[optB88-vdW] Hf4Ti3IrSi8 (space group Pm): density of electronic states g(E) within roughly 0.4 eV on either side of the Fermi level = 0.452 states/eV per atom
[DFT-PBEsol] YIn3As2Br6 (space group Fmmm): density of electronic states g(E) within roughly 0.4 eV on either side of the Fermi level = 0.454 states/eV per atom
[DFT-PBE] Sn2GeC (space group P-4m2): density of electronic states g(E) within roughly 0.4 eV on either side of the Fermi level = 0.212 states/eV per atom, SnGe–SnC mixing energy (F-43m endmembers as reference) = 244.4 meV atom⁻¹
[DFT-PBE] FeNiB2 (space group Amm2), Cu substituting for Ni, 1 in 6: density of electronic states g(E) within roughly 0.4 eV on either side of the Fermi level = 0.421 states/eV per atom, spin polarization near EF = -8.61 %, net spin magnetisation per cell = 7.538 μ_B, largest local magnetic moment (spin contribution) = 1.278 μ_B
[DFT-PBE] TaMoSe3Te (space group P3m1) (remark: doubtful): density of electronic states g(E) within roughly 0.4 eV on either side of the Fermi level = 0.434 states/eV per atom
[DFT-PBE] Sn3C2Ge (space group I-4m2), neutral Sn vacancy (2-fold site), 30-atom cell: density of electronic states g(E) within roughly 0.4 eV on either side of the Fermi level = 0.238 states/eV per atom
[DFT-PBE] TaWS4 (space group P-3m1), Sc substituting for Ta, 1 in 6: density of electronic states g(E) within roughly 0.4 eV on either side of the Fermi level = 0.286 states/eV per atom
[DFT-PBEsol] Ti2RuAl (space group P4/mmm), gallium incorporated on the aluminum sublattice (Ga_Al), 12.5% Ga doping (remark: doubtful: the average over energy may be far from the value at the Fermi level itself, and can even change the other way): density of electronic states g(E) within roughly 0.4 eV on either side of the Fermi level = 0.813 states/eV per atom
[vdW-DF-C09] alpha-SnO (space group P4/nmm): density of electronic states g(E) within roughly 0.4 eV on either side of the Fermi level = 0.045 states/eV per atom
[DFT-PBEsol] Na3AgIn2 (space group Fd-3m), neutral silver monovacancy (V_Ag), 24 atoms/cell: density of electronic states g(E) within roughly 0.4 eV on either side of the Fermi level = 0.353 states/eV per atom
[DFT (r2SCAN)] MgLa2Ni2 (space group P4/mbm): density of electronic states g(E) within roughly 0.4 eV on either side of the Fermi level = 0.726 states/eV per atom
[DFT (r2SCAN)] NbPt2Si3 (space group Pmc21): density of electronic states g(E) within roughly 0.4 eV on either side of the Fermi level = 0.292 states/eV per atom
[rVV10] SnSiTe (space group P4/nmm), selenium incorporated on the tellurium sublattice (Se_Te), 1 of 8 replaced: density of electronic states g(E) within roughly 0.4 eV on either side of the Fermi level = 0.464 states/eV per atom
[DFT-PBEsol] PdAu (space group R-3m), platinum incorporated on the gold sublattice (Pt_Au), biaxially strained by +1% in the (0001) plane ({111} in cubic notation), 25% replaced by platinum (remark: doubtful): density of electronic states g(E) within roughly 0.4 eV on either side of the Fermi level = 0.940 states/eV per atom
[rVV10] Ge2InSbTe5 (space group P3m1), boron incorporated on the germanium sublattice (B_Ge) (site 1 of 2), 1 of 8 replaced: density of electronic states g(E) within roughly 0.4 eV on either side of the Fermi level = 0.333 states/eV per atom
[DFT (r2SCAN)] 211 MAX phase Nb2AlC, germanium incorporated on the aluminum sublattice (Ge_Al), 1 of 8 replaced: density of electronic states g(E) within roughly 0.4 eV on either side of the Fermi level = 0.351 states/eV per atom
[vdW-DF] ScAlAs2 (space group R-3m), germanium incorporated on the aluminum sublattice (Ge_Al), 1 of 7 replaced: density of electronic states g(E) within roughly 0.4 eV on either side of the Fermi level = 0.207 states/eV per atom
[DFT (r2SCAN)] rock-salt lanthanum arsenide (space group Fm-3m): density of electronic states g(E) within roughly 0.4 eV on either side of the Fermi level = 0.095 states/eV per atom
[DFT-PBE] delta-Al3Ni2, gallium incorporated on the aluminum sublattice (Ga_Al) (6-fold site), 1 of 18 replaced: density of electronic states g(E) within roughly 0.4 eV on either side of the Fermi level = 0.293 states/eV per atom
[DFT-PBEsol] LaRhGe3 (space group I4mm), Ga substituting for Ge (4-fold site), 1 in 15: density of electronic states g(E) within roughly 0.4 eV on either side of the Fermi level = 0.319 states/eV per atom
[DFT (r2SCAN)] Ir4Mn3Al (space group Im-3m): density of electronic states g(E) within roughly 0.4 eV on either side of the Fermi level = 0.504 states/eV per atom, spin polarization near EF = 95.33 %, largest local magnetic moment (spin contribution) = 3.581 μ_B
[DFT (r2SCAN)] LiAg2 (space group P2/m), neutral silver monovacancy (V_Ag) (next to 10 Ag and 2 Li), 24 atoms/cell: density of electronic states g(E) within roughly 0.4 eV on either side of the Fermi level = 0.264 states/eV per atom
[PW91] ZrTa2C3 (space group P-3m1), neutral tantalum-on-zirconium antisite (Ta_Zr), 24 atoms/cell: density of electronic states g(E) within roughly 0.4 eV on either side of the Fermi level = 0.311 states/eV per atom
[DFT (r2SCAN)] ordered Sn0.5Ge0.5Se2 (space group P2/m), antimony incorporated on the selenium sublattice (Sb_Se) (next to 2 Ge and 1 Sn), 1 of 16 replaced: density of electronic states g(E) within roughly 0.4 eV on either side of the Fermi level = 0.290 states/eV per atom
[AM05] VZrCN (space group P3m1): density of electronic states g(E) within roughly 0.4 eV on either side of the Fermi level = 0.709 states/eV per atom, largest local magnetic moment (spin contribution) = 0.000 μ_B
[DFT (LDA)] Ti3Mo3Al11Ga (space group Cm), middle pair (remark: doubtful: the cells may differ in a second way, such as a distortion that only some of them made, so their differences needn't come from the stated change): density of electronic states g(E) within roughly 0.4 eV on either side of the Fermi level = 0.605 states/eV per atom
[r2SCAN+SOC] Mn3IrN (space group Pm-3m), lead incorporated on the iridium sublattice (Pb_Ir), 25% Pb doping (remark: doubtful): density of electronic states g(E) within roughly 0.4 eV on either side of the Fermi level = 1.144 states/eV per atom
[RPBE] TiTaNbSi6 (space group P2): density of electronic states g(E) within roughly 0.4 eV on either side of the Fermi level = 0.272 states/eV per atom
[DFT-PBEsol] Fe6PtNi (space group P4/mmm): density of electronic states g(E) within roughly 0.4 eV on either side of the Fermi level = 1.026 states/eV per atom, spin polarization near EF = -46.80 %, largest local magnetic moment (spin contribution) = 2.692 μ_B
[r2SCAN+SOC] NaTh (space group Cmmm): density of electronic states g(E) within roughly 0.4 eV on either side of the Fermi level = 0.991 states/eV per atom
[DFT-PBE] CoPtCu6 (space group P4/mmm) (remark: doubtful): density of electronic states g(E) within roughly 0.4 eV on either side of the Fermi level = 0.728 states/eV per atom, spin polarization near EF = -53.64 %
[DFT (r2SCAN)] TiAgZn3P4 (space group P-43m), tellurium incorporated on the phosphorus sublattice (Te_P), 1 of 16 replaced (remark: doubtful): density of electronic states g(E) within roughly 0.4 eV on either side of the Fermi level = 0.315 states/eV per atom